Calculated properties

m-hafnium(IV) oxide, Nb on the Hf site neighboring an O vacancy, charge 0, spin 1/2, on the O site with 4 Hf at a mean 2.20 Å, about C1 symmetry, nucleus: Hf with 6 O at 2.06 to 2.19 Å, 3.35 Å from the atom with the most spin
functional: HSE06
Voronoi spin population of the atom: -0.011 electrons
s-projected spin magnetization within the atom's PAW sphere: -0.001 electrons
local p-channel spin population (PAW-sphere projection): -0.001 electrons
d-projected spin magnetization within the atom's PAW sphere: -0.002 electrons